Simulation summary

Formula  Symmetry  Functional  Shear modulus of elasticity [GPa]  Young modulus [GPa]
Ni3Pt4  R3  r²SCAN  69  187
Er5Rh2O12  C2/m  r²SCAN  76  199
LiSc2Rh3  P4/mmm  r²SCAN  54  142
Sc4AsS2  Cmcm  r²SCAN  50  129
LiSr2ReN4  P21/m  r2SCAN+rVV10  47  120
Y3SnTe2  C2/c  r²SCAN  37  92
Na3Sr3GaP4  P63mc  r²SCAN  26  64
InGaSe3  P61  r²SCAN  17  42